First-principles data

Calculations on Mg₂Pd (space group Fm-3m) with DFT (PBE) yield a volume of 21.1 Å³/atom.

Calculations on Tl2PdBr4 (space group P4/mmm) with hybrid DFT (HSE06) yield a calculated least direct gap of 2.04 eV.

Calculations on MgVO₂(OH)₂ (space group Cc) with hybrid DFT (HSE06) yield a calculated least direct gap of 2.71 eV.

Calculations on CsZnIrF6 (space group Imma) with hybrid DFT (HSE06) yield a calculated band gap of 3.75 eV.

With DFT (PBE), we obtain for Nb₇Ir₆B₇ (space group P-6) a formation energy of -0.64 eV/atom.

With DFT (r2SCAN), we obtain for Eu₂BN₂Cl (space group R-3m) a density of 5.31 g/cm³, an energy above competing phases of -31 meV/atom, a cohesive energy of 5.26 eV/atom and a states at Fermi level of 0.04 per eV per atom.

Calculations on Na₂Tl₃MnS₄ (space group P1) with DFT (r2SCAN) yield a volume of 26.0 Å³/atom.

With G0W0@r2SCAN, before the exciton, we obtain for vacancy-ordered double perovskite Cs₂ZrBr₆ a calculated band gap by G0W0, before the exciton of 5.15 eV.